First-principles data

m-HfO<sub>2</sub>, W<sub>Hf</sub>–H<sub>i</sub> pair, charge +1, spin 1, about C1 symmetry, nucleus: O with 1 H at 0.98 Å, 1 W at 2.15 Å and 2 Hf at 2.20 to 2.25 Å, 2.15 Å from the atom with the most spin by PBEsol on HSE06 geometries → ¹⁷O A<sub>iso</sub> 3.45 MHz, A<sub>dip</sub>(¹⁷O) (A∥ = A<sub>iso</sub> + 2A_dip) 0.93 MHz, ¹⁷O nuclear quadrupole coupling e²Qq/h -5.37 MHz, site spin magnetisation (Voronoi-cell integration) 0.046 electrons